Compound; Symmetry; System; Method; Remark; Result; measured
BaSr₂CaS₄; Cmmm, no. 65; -2% (001) biaxial strain; r2SCAN; -; "hole effective mass (harmonic mean over directions) 0.573 m0; E_strain 7.723 meV/atom; direction-averaged in-plane stress σ_ip (positive for tension) -2.226 GPa"; -
hexagonal CdS; -; +4.5% [0001]/[112̄0] shear strain; PBEsol; -; computed lowest direct bandgap 1.027 eV; unstrained CdS (greenockite, P63mc): band gap = 2.4 eV
MgPb₃S₂Se₂; R3̄m, no. 166; -; B1WC; -; computed band-gap energy 0.74 eV; -
Rb₂GeSb₂; Ibam, no. 72; same cell size and shape as Rb₂SnSb₂; HSE06; -; computed band-gap energy 1.08 eV; -
AlIn₃Ga₄N₆Sb₂; Pm, no. 6; -; r2SCAN; -; volume 16.3 A^3/atom; -
YBr₃; Pmmn, no. 59; -; DD-r2SCANH; -; computed lowest direct bandgap 6.070 eV; -
Mo₂CoGe; F4̄3m, no. 216; -; SevenNet-0 (machine-learned potential); without LO-TO splitting; ω_max(Γ) 125 cm^-1; -
Sc₅SiS₄; I4/m, no. 87; -; HISS; -; DOS within ~0.2 eV of E_F 0.336 states/eV per atom; -